| Formula | Space group | Case | Theory | Remark | Result |
|---|---|---|---|---|---|
| the gas-phase dissociative electron attachment e⁻ + BClBr → BBr + Cl⁻ | - | - | CCSD(T)//ωB97X-D3(BJ) | not checked against measurements | thermodynamic threshold (T = 0 K) -0.13 eV |
| amorphous InGaZnO4 (cooled at 270 K/ps) | - | O atom (bonded to 1 Ga and 3 Zn; to 1 Ga and 2 Zn without the defect; 3.05 Å from the defect) at interstitial H (charge +1; as a hydroxyl; nearest metals Zn at 2.3 Å, Zn at 2.4 Å, Ga at 2.5 Å, Ga at 2.8 Å and In at 3.2 Å) | HSE06 on r²SCAN geometries | such values missed their lab check; a learned potential made the glass | ¹⁷O QCC (C_Q) -3.22 MHz |
| the gas-phase dissociative electron attachment e⁻ + BaH2 → BaH⁻ + H | - | - | PBE0-D3(BJ)//ωB97X-D3(BJ) | not checked against measurements | thermodynamic threshold (T = 0 K) 1.61 eV |
| third transition state in the aqueous cleavage of the Si-O bond of Si(OSiH3)F2-OSiH3 (a cluster model of SiO2) by F⁻ with NH4⁺ | - | 3 further explicit waters, etchant at 1 mol/L, its parts already together, associative path; at this point: 3 H transfers | ωB97M-V/SMD//B3LYP-D4 | - | Wiberg bond index (WBI) for the Si-O bond to the departing group 0.52; q_IAO(central Si) 1.91 e; IAO charge q(O) of the leaving atom -1.01 e |
| beta-silicon nitride | P6_3/m | hafnium on the silicon site, charge -1, spin 1/2, about Cs symmetry, nucleus: N with 2 Si at 1.65 to 1.68 Å and 1 Hf at 2.00 Å, 2.0 Å from the atom with the most spin, mean of 2 alike | DFT-HSE06 | - | ¹⁴N A-tensor eigenvalue of smallest magnitude 4.54 MHz; ¹⁴N principal hyperfine coupling constant (middle by magnitude) 5.00 MHz; ¹⁴N HFC tensor principal value of greatest magnitude 8.45 MHz; part of the ¹⁴N hyperfine constant a_iso due to core-electron spin polarization -0.30 MHz |
| clean anatase TiO2(101) | - | etch step *TiCl3 + HCl(g) → *TiCl3-Cl + H (on 1 O) (HCl splitting its H-Cl bond; once the site has reacted with 3 HCl), 1.16 nm² cell | HSE06-D3(BJ)//r²SCAN+rVV10 | not checked against measurements; a higher saddle may lie on the way; a lower path may exist; other bonds change too; the product isn't quite the equation's; the saddle covers only a later part of the step; the saddle covers only part of the step; the saddle may be that of another motion | Eb,rev 0.67 eV |
| reaction Ti(N(CH3)2)2Cl2* → Ti(N(CH3)2)2Cl* + Cl* on Si-terminated C54-TiSi2(111) | - | - | RPBE//rev-vdW-DF2 | this method puts whole depositions too far uphill | reaction energy for separately adsorbed reactants and products 0.30 eV |
| uncovered (0001) face of ruthenium | - | surface Ru atom (bonded to 9 Ru, and to N of the adsorbate; level with the adsorbate-free surface's top heavy atom; one of 2 alike) beside the adsorbed product of the step SiMe3* → SiMe2* + Me* (earlier: SiMe3(NMe2) dissociates at its bond to NMe2), coverage 0.99 per nm² | r²SCAN ΔSCF on r²SCAN+rVV10 geometries | its lab check passed, but had no case like this; the product may have lower forms | Ru 3d5/2 binding energy (referenced to the Fermi level, calibrated to one measured line) 279.79 eV; Ru 3d5/2 binding energy shift relative to the substrate peak -0.20 eV; initial-state term of ΔEB(Ru 3d5/2) relative to the substrate line -0.17 eV; Ru 3d5/2 XPS shift due to final-state effects, measured from the substrate's own peak -0.03 eV |
| coherently strained Re on Rh(100) | - | - | DFT-PBEsol | the same calculation in r2SCAN+rVV10 missed its lab check on wetting | differential formation energy per atom of monolayer 1, unstrained bulk metal reference (wetting if negative) 0.56 eV; incremental formation energy per atom of layer 2 vs. unstrained bulk metal 0.05 eV; incremental formation energy per atom of layer 3 vs. unstrained bulk metal 0.00 eV; excess surface energy of the monolayer-covered substrate over the bare substrate, bulk-metal reference 1.25 J/m^2; mean adatom binding energy in the first ML, gas-phase atom reference (positive = bound) 8.23 eV; subsurface burial energy of the first monolayer, per atom (negative if burial is favored) -1.09 eV |
| the aqueous cleavage of the Si-O bond of Si(CH3)2F-OSiH3 (a cluster model of a low-k organosilicate) by acid hydrolysis with H3O⁺ | - | 3 further explicit waters, etchant at 1 mol/L, associative path | ωB97M-V/C-PCM//B3LYP-D4 | this method missed its lab check; a structure keeps a stray imaginary mode; probably too high, as the hydronium must stay beside the bond | relative Gibbs energy of the intermediate adduct (25 °C, separated reactants taken as zero) 79.0 kJ mol⁻¹; relative free energy of TS2 at 25 °C (Si-O cleavage, separated reactants taken as zero) 79.7 kJ mol⁻¹ |
| gaseous SOF3⁺ | - | singlet, cation of: trifluorooxosulfur | ωB97X-D3(BJ) | - | R_S–O 1.378 Å; S–F interatomic distance (central atom to ligand) 1.484 Å; ∠F–S–F 101 degrees; θ_F-S-O 117 degrees |
| Si2N2O | Cmc21 | N on O's site next to interstitial H, charge -1, spin 1/2, about Cs symmetry, nucleus: N with 3 Si at 1.70 to 1.77 Å, 1.77 Å from the atom with the most spin, mean of 2 alike | DFT-HSE06 | this charge is never the stable one | isotropic ¹⁴N hfcc 22.3 MHz; ¹⁴N anisotropic hyperfine constant b (A∥ = a + 2b) 1.20 MHz; ¹⁴N nuclear quadrupole coupling constant -2.30 MHz; asymmetry parameter η 0.08; spin-up minus spin-down electron count in the atom's Voronoi cell 0.050 electrons; s contribution to the site's PAW-sphere spin magnetisation 0.007 electrons |